GGA-PBEsol run on tetragonal ordered SrSe₀.₇₅Te₀.₂₅ (I4/mmm) finished: volume per atom = 31.4 Å³ per atom
HSE run on stannite Zn₂CuGaSe₄ (I4̄2m) finished: volume per atom = 22.7 Å³ per atom
PET-OMat-S (machine-learned potential) run on rhombohedral CoPdNi₂ (R3m) finished: volume per atom = 12.1 Å³ per atom
r²SCAN run on trigonal Ta₂Nb₂CN₃ (P3̄m1) finished: volume per atom = 11.0 Å³ per atom
r2SCAN+D3(BJ) run on monoclinic CaMnReO₈ (Cm) finished: volume per atom = 14.9 Å³ per atom
r2SCAN+D3(BJ) run on rhombohedral Ti₄Ru (R3̄m) finished: volume per atom = 15.6 Å³ per atom
PET-OMat-S+D3(BJ) (machine-learned potential) run on monoclinic W₃Se₅Te (Cm) finished: volume per atom = 20.9 Å³ per atom
GGA-PBEsol run on rhombohedral Au₄Zn (R3̄m) finished: volume per atom = 16.4 Å³ per atom
r2SCAN+D3(BJ) run on ZrSnS4 (C2/c) finished: volume per atom = 23.1 Å³ per atom
HISS run on monoclinic IrNiAg₅ (Cm) finished: volume per atom = 15.9 Å³ per atom
SevenNet-0 (machine-learned potential) run on cubic NbNiCuAl (F4̄3m) finished: volume per atom = 13.9 Å³ per atom
r²SCAN run on orthorhombic HfTa₃Ge₂ (Fmm2) finished: volume per atom = 17.2 Å³ per atom